Computed values

Compound & Symmetry & System & Theory & Remark & Result \\
\hline
Co3NiGe8 & C2 & neutral Co-on-Ge antisite (site 1 of 4), 36-atom cell & DFT (r2SCAN) & - & density of states within about 0.4 eV of the Fermi energy 0.383 states/eV per atom; DOS spin polarization near E_F -5.75 %; net spin magnetization integrated over the cell 2.84 Bohr magnetons; maximum spin magnetic moment on a single atom 1.933 Bohr magnetons \\
cubic MgNi4Ti & F-43m & gold dopant on a nickel site, 1 in 16 & r2SCAN+rVV10 & - & density of states within about 0.4 eV of the Fermi energy 0.802 states/eV per atom \\
orthorhombic KNbO3 & - & chlorine dopant on an oxygen site (5-fold site), 1 in 24 & MS-PBEl & - & calculated max. energy gap near E_F 1.844 eV; calculated occupied-unoccupied gap 0.000 eV \\
orthorhombic CuGeO3 & Pmma & Na substituting for Ge, 1 in 6 & LAK & not the ground state & net spin magnetization integrated over the cell 5 Bohr magnetons; maximum spin magnetic moment on a single atom 0.795 Bohr magnetons \\
β-GaNaO2 & - & (010)-oriented surface, 3.6 Å film & DFT (r2SCAN) & - & ionization potential 5.59 eV \\
orthorhombic Au2BaGeTe4 & I222 & (010)-oriented surface, 4.0 Å film & DFT-PBEsol & - & E_vac − E_CBM 3.91 eV \\
Mg2Hg4S2TeSe3 & Cm & - & MACE-MPA-0 (machine-learned potential) & - & formation enthalpy -0.54 eV per atom \\
PdNi3 & R-3m & - & MEAM (force field) & - & lowest optical-branch frequency at the BZ center (negative for an imaginary mode) 88.38 cm^-1 \\
hexagonal Al3Ca3IrSi2 & P-62m & (10-10)-oriented surface, 5.9 Å film & DFT-PBEsol & - & surface energy 1.26 J m⁻² \\
Zr4Co7Ge6 & Im-3m & Sr substituting for Zr, 1 in 8 & hybrid DFT (HSE06) & doubtful: the average over energy may be far from the value at the Fermi level itself, and can even change the other way & density of states within about 0.4 eV of the Fermi energy 0.148 states/eV per atom \\
orthorhombic FeNZr3 & Cmcm & (110)-oriented surface, 9.3 Å film & hybrid DFT (HSE06) & - & electron work function 3.00 eV \\
monoclinic Co2Ge3 & C2/c & (010)-oriented surface, 9.9 Å film & DFT-PBEsol & - & density of states within about 0.2 eV of the Fermi energy 0.451 states/eV per atom \\
monoclinic Pt4S3Se7V & Cm & bismuth dopant on a platinum site (site 4 of 4), 12.5% Bi & DFT (LDA) & doubtful: the cells may differ in a second way, such as a distortion that only some of them made, so their differences needn't come from the stated change & density of states within about 0.4 eV of the Fermi energy 0.367 states/eV per atom; DOS spin polarization near E_F 30.29 %; net spin magnetization integrated over the cell 2.359 Bohr magnetons; maximum spin magnetic moment on a single atom 1.246 Bohr magnetons \\
tetragonal ordered SrS0.2Se0.8 & I4/mmm & - & r2SCANh & - & calculated bandgap energy 3.21 eV \\
tetragonal Pt8W & I4/mmm & - & DFT-PBEsol & - & cell volume per atom 15.0 A^3/atom \\
orthorhombic Ir5Ti6 & Cmmm & - & DFT-PBEsol & - & formation enthalpy -0.74 eV per atom \\